formula & case & method & remark & result \\
\hline
β-Si3N4(0001) with 6.0 NH2 and 6.0 NH per nm² & Cl atom (bonded to Al; accepting 2 H bonds from N) of intact adsorbed AlMe2Cl, coverage 0.67 per nm² & r²SCAN+rVV10 & - & d_Cl-Al 2.19 Å; shortest H···acceptor distance among hydrogen bonds accepted from N 2.42 Å; perpendicular height above the outermost heavy atom of the adsorbate-free substrate 2.4 Å \\
clean Mo(110) & Cl atom (bonded to Al, and to Mo of the surface) of intact adsorbed AlMe2Cl, surface coverage 0.89 nm⁻² & r²SCAN+rVV10 & at best metastable, as a reacted form is lower & d_Cl-Al 2.30 Å; adsorbate–substrate bond distance d(Cl–Mo) 2.60 Å; perpendicular height above the outermost heavy atom of the adsorbate-free substrate 2.6 Å \\
bare, unpassivated (110) RuAl & Cl atom (bonded to Al, and to Ru of the surface) of intact adsorbed AlMe2Cl, surface coverage 1.00 nm⁻² & r²SCAN+rVV10 & at best metastable, as a reacted form is lower & d_Cl-Al 2.24 Å; adsorbate–substrate bond distance d(Cl–Ru) 2.56 Å; perpendicular height above the outermost heavy atom of the adsorbate-free substrate 2.6 Å \\
bare α-Al2O3(0001) & Cl atom (bonded to Al, and to Al of the surface) of intact adsorbed AlMe2Cl, coverage 0.73 per nm² & r²SCAN+rVV10 & - & d_Cl-Al 2.46 Å; adsorbate–substrate bond distance d(Cl–Al) 2.26 Å; perpendicular height above the outermost heavy atom of the adsorbate-free substrate 2.5 Å \\